TASK on r2SCAN geometries gives SiGe (F-43m) with N on 3.7% of the Ge sites (8.7×10²⁰ cm⁻³) (ordered alloy, periodic array of neutral dopants, at the undoped r2SCAN lattice, site symmetry 3m, no spin-orbit coupling) (remark: not checked against measurements; another form is close in energy, and other methods may prefer it) a total moment μ_tot per dopant of 1 μB, a local magnetization on N of 0.06 μB and a magnetic moment on the atoms neighboring N of 0.30 μB.

HSE06 on r2SCAN geometries predicts that Ta-doped InGaZnO4 (R3m, 25% of In sites substituted, 3.1×10²¹ cm⁻³) (crystal with Ga and Zn in separate layers, periodic array of neutral dopants, at the undoped r2SCAN lattice, no spin-orbit coupling) (remark: not checked against measurements) has a total moment μ_tot per dopant of 0.92 μB, a local magnetization on Ta of 0.72 μB and a magnetic moment on the atoms neighboring Ta of -0.02 μB.

HSE06 on r2SCAN geometries gives SiGe (F-43m) at 6.25% N occupancy of the Ge site (1.5×10²¹ N atoms per cm³) (ordered alloy, periodic array of neutral dopants, at the undoped r2SCAN lattice, site symmetry 3m, no spin-orbit coupling) (remark: not checked against measurements; another form is close in energy, and other methods may prefer it) a total moment μ_tot per dopant of 1 μB, a local magnetization on N of 0.05 μB and a magnetic moment on the atoms neighboring N of 0.24 μB.

LAK on r2SCAN geometries gives cubic SiC (3C, F-43m) with 3.7% of the carbon atoms replaced by indium (1.8×10²¹ cm⁻³) (periodic array of neutral dopants, at the undoped r2SCAN lattice, no spin-orbit coupling) (remark: not checked against measurements) a total moment μ_tot per dopant of 0.91 μB, a local magnetization on In of 0.26 μB and a magnetic moment on the atoms neighboring In of 0.18 μB.

LAK on r2SCAN geometries gives Si3Ge (P-4m2) with N on 12.5% of the Ge sites (1.5×10²¹ cm⁻³) (ordered alloy, periodic array of neutral dopants, at the undoped r2SCAN lattice, site symmetry m, no spin-orbit coupling) (remark: not checked against measurements; another form is close in energy, and other methods may prefer it) a total moment μ_tot per dopant of 1 μB, a local magnetization on N of 0.06 μB and a magnetic moment on the atoms neighboring N of 0.26 μB.

r²SCAN predicts that InGaZnO4 (R3m) with W on 11.1% of the Zn sites (1.4×10²¹ cm⁻³) (crystal with Ga and Zn in separate layers, periodic array of neutral dopants, at the undoped r2SCAN lattice, site symmetry m) (remark: not checked against measurements) has a total moment μ_tot per dopant of 2.05 μB, a ⟨Δa/a⟩ expected on full cell relaxation of 0.648 %, a (c − c₀)/c₀ expected on cell optimisation of 0.857 %, a linear strain transverse to c on releasing the cell constraint of 0.543 %, a doping-induced linear strain coefficient β (ε = βN) of 4.75 Å^3 and a calculated shift in band-gap energy when only the dopants' lattice strain is included of -0.080 eV.

r²SCAN gives cubic SiC (3C, F-43m) with 3.12% of the carbon atoms replaced by boron (1.5×10²¹ cm⁻³) (periodic array of neutral dopants, at the undoped r2SCAN lattice, no spin-orbit coupling) (remark: not checked against measurements) a total moment μ_tot per dopant of 0.33 μB, a local magnetization on B of 0.05 μB and a magnetic moment on the atoms neighboring B of 0.03 μB.

r2SCAN+rVV10 predicts that 2H-MoSe2 (P63/mmc) with a substitutional Br_Se density of 5.0×10²⁰ cm⁻³ (1.56% of the Se sublattice) (bulk layered crystal, periodic array of neutral dopants, at the undoped r2SCAN+rVV10 lattice, site symmetry 3m) (remark: not checked against measurements; the moment in the relaxation may come from a coarse k-mesh) has a total moment μ_tot per dopant of 0.26 μB.

r²SCAN gives silicon (space group Fd-3m) substitutionally doped with nitrogen to 3.9×10²⁰ atoms/cm³ (0.781 atomic percent) (periodic array of neutral dopants, at the undoped r2SCAN lattice, site symmetry 3m, no spin-orbit coupling) (remark: not checked against measurements; another form is close in energy, and other methods may prefer it) a total moment μ_tot per dopant of 1 μB, a local magnetization on N of 0.06 μB and a magnetic moment on the atoms neighboring N of 0.23 μB.

TASK on r2SCAN geometries gives InP (F-43m) at 6.25% Ge occupancy of the In site (1.2×10²¹ Ge atoms per cm³) (periodic array of neutral dopants, at the undoped r2SCAN+rVV10 lattice, no spin-orbit coupling) (remark: not checked against measurements; its carriers are neither clearly free nor bound) a total moment μ_tot per dopant of 0.82 μB, a local magnetization on Ge of 0.17 μB and a magnetic moment on the atoms neighboring Ge of 0.26 μB.

LAK on r2SCAN geometries predicts that 4H-SiC (P63mc) with In on 6.25% of the Si sites (3.0×10²¹ cm⁻³) (periodic array of neutral dopants, site beside 4 C (hexagonal), at the undoped r2SCAN lattice, site symmetry 3m, no spin-orbit coupling) (remark: not checked against measurements; another form is close in energy, and other methods may prefer it; its carriers are neither clearly free nor bound) has a total moment μ_tot per dopant of 0.61 μB, a local magnetization on In of 0.09 μB and a magnetic moment on the atoms neighboring In of 0.32 μB.

TASK on r2SCAN geometries gives SiC (polytype 4H, P63mc) with 7.6×10²⁰ cm⁻³ of Al impurities at 1.56% occupancy of the C sublattice (periodic array of neutral dopants, site beside 4 Si (hexagonal), at the undoped r2SCAN lattice, site symmetry 3m, no spin-orbit coupling) (remark: not checked against measurements; another form is close in energy, and other methods may prefer it) a total moment μ_tot per dopant of 1 μB, a local magnetization on Al of 0.15 μB and a magnetic moment on the atoms neighboring Al of 0.20 μB.

HSE06 on r2SCAN geometries gives silicon (space group Fd-3m) substitutionally doped with nitrogen to 7.7×10²⁰ atoms/cm³ (1.56 atomic percent) (periodic array of neutral dopants, at the undoped r2SCAN lattice, site symmetry 3m, no spin-orbit coupling) (remark: not checked against measurements; another form is close in energy, and other methods may prefer it) a total moment μ_tot per dopant of 1 μB, a local magnetization on N of 0.05 μB and a magnetic moment on the atoms neighboring N of 0.23 μB.

LAK on r2SCAN geometries gives Nb-doped InGaZnO4 (R3m, 6.25% of Ga sites, 7.7×10²⁰ cm⁻³) (crystal with Ga and Zn in separate layers, periodic array of neutral dopants, at the undoped r2SCAN lattice, site symmetry m, no spin-orbit coupling) (remark: not checked against measurements; another form is close in energy, and other methods may prefer it) a total moment μ_tot per dopant of 0.98 μB, a local magnetization on Nb of 0.75 μB and a magnetic moment on the atoms neighboring Nb of 0.05 μB.

r²SCAN gives β-Ga2O3 (C2/m) with Ti on 4.17% of the Ga sites (1.6×10²¹ cm⁻³) (periodic array of neutral dopants, site beside 6 O, at the undoped r2SCAN lattice, site symmetry m, no spin-orbit coupling) (remark: not checked against measurements; dopant states pin the Fermi level, so the carrier count is an estimate) a total moment μ_tot per dopant of 0.89 μB, a local magnetization on Ti of 0.79 μB and a magnetic moment on the atoms neighboring Ti of -0.03 μB.

r2SCAN on r2SCAN+rVV10 geometries predicts that 2H-WSe2 (P63/mmc) with Re on 4.17% of the W sites (6.7×10²⁰ cm⁻³) (bulk layered crystal, periodic array of neutral dopants, at the undoped r2SCAN+rVV10 lattice, site symmetry mm2, no spin-orbit coupling) (remark: not checked against measurements; another form is close in energy, and other methods may prefer it) has a total moment μ_tot per dopant of 0.96 μB, a local magnetization on Re of 0.44 μB and a magnetic moment on the atoms neighboring Re of 0.07 μB.

LAK on r2SCAN geometries gives 3C-SiC (F-43m) with N on 3.12% of the Si sites (1.5×10²¹ cm⁻³) (periodic array of neutral dopants, at the undoped r2SCAN lattice, site symmetry 3m, no spin-orbit coupling) (remark: not checked against measurements) a total moment μ_tot per dopant of 1 μB, a local magnetization on N of 0.21 μB and a magnetic moment on the atoms neighboring N of 0.29 μB.

TASK on r2SCAN geometries gives Ta-doped InGaZnO4 (R3m, 25% of Ga sites substituted, 3.1×10²¹ cm⁻³) (crystal with Ga and Zn in separate layers, periodic array of neutral dopants, at the undoped r2SCAN lattice, no spin-orbit coupling) (remark: not checked against measurements) a total moment μ_tot per dopant of 0.94 μB, a local magnetization on Ta of 0.71 μB and a magnetic moment on the atoms neighboring Ta of -0.07 μB.

TASK on r2SCAN geometries predicts that 3C-SiC:B (F-43m, 0.926% of C sites, [B] = 4.5×10²⁰ cm⁻³) (periodic array of neutral dopants, at the undoped r2SCAN lattice, no spin-orbit coupling) (remark: not checked against measurements; its carriers are neither clearly free nor bound) has a total moment μ_tot per dopant of 0.89 μB, a local magnetization on B of 0.12 μB and a magnetic moment on the atoms neighboring B of 0.07 μB.

HSE06 on r2SCAN geometries gives 4H-SiC (P63mc) doped with tellurium to 3.0×10²¹ cm⁻³ (6.25% of the silicon sites) (periodic array of neutral dopants, site beside 4 C (quasi-cubic), at the undoped r2SCAN lattice, site symmetry m, no spin-orbit coupling) (remark: not checked against measurements; its carriers are neither clearly free nor bound) a total moment μ_tot per dopant of 0.12 μB, a local magnetization on Te of 0.03 μB and a magnetic moment on the atoms neighboring Te of 0.04 μB.

LAK on r2SCAN geometries gives Nb-doped InGaZnO4 (R3m, 6.25% of Zn sites, 7.7×10²⁰ cm⁻³) (crystal with Ga and Zn in separate layers, periodic array of neutral dopants, at the undoped r2SCAN lattice, no spin-orbit coupling) (remark: not checked against measurements; dopant states pin the Fermi level, so the carrier count is an estimate) a total moment μ_tot per dopant of 1.64 μB, a local magnetization on Nb of 1.23 μB and a magnetic moment on the atoms neighboring Nb of 0.05 μB.

HSE06 on r2SCAN geometries predicts that 4H-SiC (P63mc) with B on 2.08% of the C sites (1.0×10²¹ cm⁻³) (periodic array of neutral dopants, site beside 4 Si (quasi-cubic), at the undoped r2SCAN lattice, site symmetry 3m, no spin-orbit coupling) (remark: not checked against measurements; another form is close in energy, and other methods may prefer it; its carriers are neither clearly free nor bound) has a total moment μ_tot per dopant of 1 μB, a local magnetization on B of 0.14 μB and a magnetic moment on the atoms neighboring B of 0.09 μB.

HSE06 on r2SCAN geometries predicts that 4H-SiC (P63mc) doped with nitrogen to 1.3×10²¹ cm⁻³ (2.78% of the silicon sites) (periodic array of neutral dopants, site beside 4 C (quasi-cubic), at the undoped r2SCAN lattice, site symmetry m, no spin-orbit coupling) (remark: not checked against measurements; another form is close in energy, and other methods may prefer it) has a total moment μ_tot per dopant of 1 μB, a local magnetization on N of 0.23 μB and a magnetic moment on the atoms neighboring N of 0.28 μB.

LAK on r2SCAN geometries predicts that β-Ga2O3:Ce (C2/m) with [Ce] = 3.2×10²¹ cm⁻³ (8.33% of the Ga sites) (periodic array of neutral dopants, site beside 6 O, at the undoped r2SCAN lattice, no spin-orbit coupling) (remark: not checked against measurements; dopant states pin the Fermi level, so the carrier count is an estimate) has a total moment μ_tot per dopant of 0.91 μB, a local magnetization on Ce of 0.91 μB and a magnetic moment on the atoms neighboring Ce of -0.04 μB.

r²SCAN gives 4H-SiC (P63mc) doped with indium to 1.0×10²¹ cm⁻³ (2.08% of the carbon sites) (periodic array of neutral dopants, site beside 4 Si (hexagonal), at the undoped r2SCAN lattice, site symmetry 3m, no spin-orbit coupling) (remark: not checked against measurements; another form is close in energy, and other methods may prefer it) a total moment μ_tot per dopant of 1 μB, a local magnetization on In of 0.22 μB and a magnetic moment on the atoms neighboring In of 0.18 μB.

HSE06 on r2SCAN geometries predicts that ZnO (hexagonal, P63mc) with 2.78% Mo occupancy on the Zn site (1.2×10²¹ cm⁻³) (periodic array of neutral dopants, at the undoped r2SCAN lattice, site symmetry 3m, no spin-orbit coupling) (remark: not checked against measurements) has a total moment μ_tot per dopant of 3.47 μB, a local magnetization on Mo of 1.78 μB and a magnetic moment on the atoms neighboring Mo of 0.14 μB.

r²SCAN gives 3C-SiC (F-43m) with Ga on 3.7% of the Si sites (1.8×10²¹ cm⁻³) (periodic array of neutral dopants, at the undoped r2SCAN lattice, site symmetry -43m) (remark: not checked against measurements; the moment in the relaxation may come from a coarse k-mesh) a total moment μ_tot per dopant of 0.25 μB.

r²SCAN gives InGaZnO4 (R3m) with Ti on 11.1% of the In sites (1.4×10²¹ cm⁻³) (crystal with Ga and Zn in separate layers, periodic array of neutral dopants, at the undoped r2SCAN lattice, no spin-orbit coupling) (remark: not checked against measurements; its carriers are neither clearly free nor bound) a total moment μ_tot per dopant of 0.65 μB, a local magnetization on Ti of 0.57 μB and a magnetic moment on the atoms neighboring Ti of -0.04 μB.

r2SCAN on r2SCAN+rVV10 geometries gives 2H-WS2 (P63/mmc) with Br on 1.56% of the S sites (5.7×10²⁰ cm⁻³) (bulk layered crystal, periodic array of neutral dopants, at the undoped r2SCAN+rVV10 lattice, no spin-orbit coupling) (remark: not checked against measurements) a total moment μ_tot per dopant of 0.15 μB, a local magnetization on Br of 0.01 μB and a magnetic moment on the atoms neighboring Br of 0.08 μB.

HSE06 on r2SCAN geometries predicts that 4H-SiC (P63mc) doped with aluminum to 3.0×10²¹ cm⁻³ (6.25% of the carbon sites) (periodic array of neutral dopants, site beside 4 Si (hexagonal), at the undoped r2SCAN lattice, site symmetry 3m, no spin-orbit coupling) (remark: not checked against measurements; another form is close in energy, and other methods may prefer it) has a total moment μ_tot per dopant of 0.78 μB, a local magnetization on Al of 0.14 μB and a magnetic moment on the atoms neighboring Al of 0.19 μB.

r2SCAN on r2SCAN+rVV10 geometries gives 2H-MoSe2 (P63/mmc) with N on 1.56% of the Se sites (5.0×10²⁰ cm⁻³) (bulk layered crystal, periodic array of neutral dopants, at the undoped r2SCAN+rVV10 lattice, no spin-orbit coupling) (remark: not checked against measurements; its carriers are neither clearly free nor bound) a total moment μ_tot per dopant of 0.82 μB, a local magnetization on N of 0.14 μB and a magnetic moment on the atoms neighboring N of 0.04 μB.

r²SCAN gives Ti-doped InGaZnO4 (R3m, 11.1% of Zn sites substituted, 1.4×10²¹ cm⁻³) (crystal with Ga and Zn in separate layers, periodic array of neutral dopants, at the undoped r2SCAN lattice, no spin-orbit coupling) (remark: not checked against measurements; dopant states pin the Fermi level, so the carrier count is an estimate) a total moment μ_tot per dopant of 0.81 μB, a local magnetization on Ti of 0.70 μB and a magnetic moment on the atoms neighboring Ti of -0.02 μB.